Computed values

Compound & Symmetry & Case & Functional & Result \\
\hline
orthorhombic SrCa2Rh & Cmcm & calcium 2p3/2 core state & HSE06 & binding energy relative to the Fermi level 345.12 eV \\
hexagonal ordered TiSb0.5P0.5 & P63/mmc & titanium 2p core state, reference: titanium, in space group 194 & r²SCAN & binding energy relative to the Fermi level 454.14 eV; binding energy shift ΔEB 0.34 eV; initial-state BE shift 0.42 eV; core-hole screening contribution to the binding energy shift -0.07 eV \\